First-principles data

Task: estimate the HSE result for an yttrium substitutional on zinc (Y_Zn) in ZnTe (remark: the carriers may be the host's own; spin-orbit coupling matters here, and is left out; this method missed its lab check).
Answer: E(+1/-1) - E_VBM 2.13 eV and E_CBM - E(+1/-1) 0.20 eV

Q: What does HSE give for a vacancy of Te in free-standing monolayer 2H-MoTe2 (remark: the carrier is lower when delocalised; such values missed their lab check)?
A: The E(+1/0) - E_VBM is -0.24 eV, the E_CBM - E(+1/0) is 1.81 eV and the CTL (+1/0) w.r.t. vacuum is -5.46 eV.